First-principles data

Formula; Space group; System; Theory; Result
LuMnN; P4/nmm, #129; neutral nitrogen vacancy defect (VN); r2SCAN; net moment change per monovacancy (ΔM_vac) 0.36 μ_B
potassium tetrahydridozincate (K₂ZnH₄); Pnma, #62; (210) slab; r2SCAN; surface energy per unit area 0.28 J m⁻²
Ag2ZnTiS4; I-4; (110) surface, slab: large; the study of adsorption in HSE06+D4 (starting from r2SCAN's structures); energy of adsorption of CO from the D4-corrected HSE06 hybrid functional -0.56 eV
AlGe8; C2/m; -; r2SCAN; compression modulus 67 GPa